| Crystal | Space group | System | Theory | Remark | Result |
|---|---|---|---|---|---|
| NiCu (100) surface | Pnma | 10.5 Å film | vdW-DF2 | doubtful: it includes the strain energy of another functional's geometry | surface energy 1.29 J/m2 |
| Pd$_4$Ni$_2$Pt$_3$ | Fmm2 | - | EAM (force field) | - | volume 13.9 Å³/atom |
| HfZrGe$_2$ | R$\bar{3}$m | neutral Hf-on-Zr antisite ($\mathrm{Hf_{Zr}}$), 28-atom cell | r2SCAN+SOC | - | density of states within about 0.4 eV of the Fermi level 0.211 states/eV per atom |
| Fe$_3$PtN | R$\bar{3}$m | N-site O ($\mathrm{O_{N}}$), 1 in 7 | DFT (PBEsol) | - | density of states within about 0.4 eV of the Fermi level 0.907 states/eV per atom; spin polarisation near the Fermi level -51.72 %; net spin moment of the cell 55.06 μB; largest spin moment on one atom 2.402 μB |
| Ca$_2$AgCu$_3$P$_4$ | P$\bar{4}$m2 | P-site Sb ($\mathrm{Sb_{P}}$) (site 3 of 3), 25% Sb | TASK | - | density of states within about 0.4 eV of the Fermi level 0.311 states/eV per atom |
| K$_3$BiAs$_6$Se$_{12}$ | P$\bar{3}$ | neutral H interstitial defect ($\mathrm{H_{i}}$), 44-atom cell | r2SCAN meta-GGA | - | largest shift of a host atom 0.419 Å |
| SrMg2Y | P4/mmm | (110) surface, 11.1 Å film | DFT-LDA | doubtful: it includes the strain energy of another functional's geometry | surface energy 0.73 J/m2 |
| Ba2YMoO6 | Fm-3m | - | BEEF-vdW | - | density of states within about 0.2 eV of the Fermi level 0.383 states/eV per atom |
| Au6Ag5Ge | C2/m | (010) surface, 4.3 Å film | DFT (PBEsol) | - | surface energy 1.20 J/m2 |
| La$_2$PdCu$_3$Ge$_4$ | P$\bar{4}$m2 | neutral Cu-on-La antisite ($\mathrm{Cu_{La}}$), 30-atom cell | r2SCAN meta-GGA | - | mean outward shift of the defect site's first shell of neighbours -0.017 Å; largest shift of a host atom 0.073 Å |
| CaAl$_2$SiO$_6$ | Cc | - | GW (G0W0 from r2SCAN) | - | calculated widest gap near the Fermi level 7.521 eV; calculated gap between filled and empty levels 7.521 eV |
| Co$_7$Ga$_3$ (110) surface | C2/m | 7.6 Å film | HSE06 hybrid DFT | doubtful: it includes the strain energy of another functional's geometry | surface energy 1.77 J/m2 |
| SrCF | C2/m | - | DFT (PBEsol) | - | bulk modulus 56 GPa |
| CaAu2AgZn2 | P-3m1 | (10-10) surface, 7.7 Å film | r2SCAN meta-GGA | - | work function 4.41 eV |
| Al$_3$P$_2$As | Pm | Al-site Sn ($\mathrm{Sn_{Al}}$) (site 5 of 6), 1 in 12 | HSE06 hybrid DFT | - | calculated widest gap near the Fermi level 1.892 eV; calculated gap between filled and empty levels 0.000 eV |
| half-Heusler TiIrAs | - | - | DFT (PBEsol) | doubtful | mean electronic relative permittivity 18.95; long-wavelength refractive index (mean over directions) 4.353 |
| Cs$_2$LiPO$_4$ | Cmc2$_1$ | neutral Li vacancy ($\mathrm{V_{Li}}$), 32-atom cell, from the pure elements | MS-B86bl | doubtful: it includes the strain energy of another functional's geometry | defect formation energy 4.45 eV |
| Ru2CoNi3Al6 | P3m1 | neutral Ni vacancy (site 1 of 3), 36-atom cell, from the pure elements | DFT (PBEsol) | - | defect formation energy 0.87 eV |
| Sr$_4$S$_3$ (10$\bar{1}$1) surface | R$\bar{3}$m | 3.6 Å film | DFT (PBEsol) | - | density of states within about 0.2 eV of the Fermi level 0.450 states/eV per atom |
| Ga$_2$Al$_5$P$_7$ | R3m | - | DD-r2SCANH | - | calculated widest gap near the Fermi level 2.400 eV; calculated gap between filled and empty levels 2.400 eV |
| LaFeSi$_3$ | I4mm | - | PET-OMat-S (machine-learned potential) | without LO-TO splitting | top optical phonon 382 cm-1 |
| ScHfTe$_4$ | P2/m | freestanding sheet, 2 layers | r2SCAN+D3(BJ) | - | mean distance to the nearest neighbour 2.872 Å; height between the outermost atoms 10.09 Å; mean spacing of the layers 6.603 Å |
| RhAuCuZn (110) surface | F$\bar{4}$3m | 6.4 Å film | HSE12s | doubtful | work function 4.74 eV |
| Y$_6$ZnSe$_5$ | C2/m | neutral Zn-on-Se antisite ($\mathrm{Zn_{Se}}$) (site 3 of 3), 36-atom cell, from the pure elements | r2SCAN meta-GGA | - | defect formation energy 3.62 eV |